ordered Ga0.75Al0.25N (space group No. 160), neutral Ga vacancy (site 2 of 3), 32-atom cell | TASK | net spin moment of the cell: 3 μB | largest spin moment on one atom: 0.624 μB
Mg1 O2 V1 (space group No. 141), Na dopant on a Mg site, 1 in 8 | SOGGA11-X | net spin moment of the cell: 1 μB | largest spin moment on one atom: 2.635 μB